Calculated properties

According to LDA, a (0001)-oriented rhombohedral antimony surface in R-3m (3.7 Å thin film) has an EA of 4.3 eV.
At the revPBE level, the (11-20) surface of InBPAs in P3m1 (3.7 Å film) shows an EA of 4.0 eV.
According to PBEsol, a (10-10)-oriented InGaO3 II surface (8.6 Å thin film) has an EA of 5.0 eV.
According to PBEsol, a 2D form of ordered MoS1.5Se0.5 has an EA of 4.0 eV.
According to optB88-vdW, a 2D form of monoclinic ordered HfS0.5Se1.5 in C2/m (number of layers: 3) has an EA of 5.3 eV.
According to PBE, a (11-20)-oriented rhombohedral ordered Sc0.5Al0.5N surface in R-3m (7.6 Å thin film) has an EA of 3.3 eV.
According to LDA, the (001) facet of cubic aluminum nitride (AlN) in Fm-3m (14.2 Å thin film) has an EA of 1.6 eV. Measurements on AlN (P63mc) find an electron affinity of 1.9 eV.
According to PBEsol, a (110)-oriented zinc-blende titanium carbide surface (10.0 Å thin film) has an EA of 3.4 eV.